When gaseous GaMe2(iPr-amd) (name: (N,N'-diisopropylacetamidinato)dimethylgallium) is calculated with ωB97X-D3(BJ), the Ga-C distance (center to ligand) is 1.973 Å, the Ga-N distance (center to ligand) is 2.024 Å, the C-Ga-C angle is 125 degrees, the C-Ga-N angle is 113 degrees and the N-Ga-N angle is 65 degrees.
When an O atom (bonded to 1 In and 2 Ga at 1.81 to 2.06 Å) in In-Ga-O in the amorphous phase (In:Ga at. ratio 1:2) (defect-free, quenched sample 7) is calculated with DFT (r2SCAN) (remark: such values missed their lab check; a learned potential made the glass), the quadrupole coupling C_Q of ¹⁷O is 5.38 MHz and the field-gradient asymmetry η is 0.20.
We ran optB88-vdW//rev-vdW-DF2 on the reaction CHCHCCHC* → CHCCHC* + CH* on Si-terminated HfSi(210) (axes b < c < a) (remark: not checked against measurements) and found that its reaction energy (each species adsorbed separately) is 0.64 eV.
We ran DFT (r2SCAN) on self-trapped holes (a peroxide at charge +2) in amorphous In-Ga-Zn oxide (In:Ga:Zn = 2:3:1) (remark: a learned potential made the glass; not checked against measurements, and a related check on crystals missed) and found that its standard deviation over sites at the top of the valence band of the transition level (+2/0) is 0.24 eV and its standard deviation over sites at the top of the valence band of the transition level above valence band (+2/0) is 0.19 eV.
When adsorbed (CH₃)₂NNH₂ on Ru(0001) bearing 0.6 preadsorbed 4-isopropyltoluene (p-cymene) molecules per nm² (1.59 nm² cell, cymene: p-cymene) is calculated with RPBE//rev-vdW-DF2 (remark: the same calculation in rev-vdW-DF2 missed its lab check on clean surfaces; the clean surface's cell may differ in width), the change in adsorption energy from the clean surface (positive if weaker) is 0.31 eV.
We ran DD-RSH-CAM on Rh_{Sb} in BiSbTe₃ (P2/m, #10) (an ordered alloy) and found that its distance from the Rh atom to its nearest neighbour, Te (charge 0) is 2.69 Å and its displacement of the Rh atom from the lattice site (charge 0) is 0.28 Å.
When polar orthorhombic HfO₂ (space group 29) with cation-site Eu at 12.5% and compensating O vacancies on 3.12% of the O sublattice (stress-free, one quasi-random Hf28Eu4O62 cell, uniform polarization reversal with the polar and spacer layers swapping roles) is calculated with DFT (r2SCAN) (remark: not checked against measurements), the switching barrier is 50.2 meV per formula unit, the energy of the reversed state relative to the start, with the dopants left in place is 44.7 meV per formula unit and the spontaneous polarization (half the charge switched along c) is 40.8 μC/cm².
When the F-for-O substitution in amorphous In-Ga oxide with 1 In to every 5 Ga is calculated with hybrid DFT (HSE06) (remark: a learned potential made the glass; not checked against measurements; a lower hop is often missed; one hop doesn't show how mobile it is), the standard deviation over sites of the lowest single-hop barrier (charge +1, F moves to another place) is 0.64 eV.